| Compound | Space group | Case | experiment | Theory | Remark | Magnetic moment [μB/atom] |
|---|---|---|---|---|---|---|
| SnHfAl2Cu2O8 | Imm2, No. 44 | - | - | MS2 | - | 0.04 |
| Ru3VZr2Si3 | Amm2, No. 38 | shear strain of +3.6% between the [100] and [010] directions | - | RPBE | - | 0.16 |
| Al3CoTaTi | Amm2, No. 38 | - | - | r²SCAN | - | 0.25 |
| TaTiO4 | I41md, No. 109 | - | - | LAK | - | 0.17 |
| VHf | P-6m2, No. 187 | - | - | vdW-DF-cx | - | 0.54 |
| Cr8FeMn3O16 | Cm, No. 8 | - | - | PBE+U | - | 0.04 |
| Sn2CoMn | Fm-3m, No. 225 | (111) plane strained biaxially by -2.4%, remaining dimensions unchanged | - | WC | not the ground state | 0.08 |
| YbMn2Sb2 | P-3m1 | -3% biaxial strain in the (0001) plane | - | r2SCAN+rVV10 | 4f moments left out | 0.00 |
| Co2NbWO8 | C2/m | - | - | PBE+U | - | 0.01 |
| VSi5C6 | P3m1, No. 156 | - | - | r²SCAN | - | 0.08 |
| Mn2Na2AsSb | P4mm, No. 99 | uniaxial strain ∥ [110]: +2.4% | - | TPSS | - | 0.00 |
| L12 Ni3Fe | Pm-3m | - | saturation moment per atom = 1.2 μB (Cu3Au type, ordered, approximate) | PBE | - | 1.18 |
| TiCrCN | P4/mmm, No. 123 | - | - | PBEsol | - | 0.30 |
| Y3TiO6 | P-62m | +2.25% biaxial strain in the (0001) plane, other dimensions held | - | PBEsol | - | 0.08 |
| Zn3Ti2Li3 | P4mm, No. 99 | using the Li3Mn2Zn3 cell parameters | - | LDA | - | 0.00 |
| Na4CrAuO5 | Cmcm | - | - | PBE+U | - | 0.27 |